First-principles data

Compound & Case & Theory & Remark & Ionization energy [eV] \\
\hline
Sn$_3$Se$_5$S & nanosheet, -1% in-plane biaxial strain & HSE & doubtful: the run may have ended in a false, metastable or unconverged electronic or spin state & 6.6 \\